Simulation summary

According to DFT (r2SCAN), Mn₂Ni₃As [#166] has a log moment slope with log volume of 0.27 and a hydrostatic bulk modulus of 156 GPa.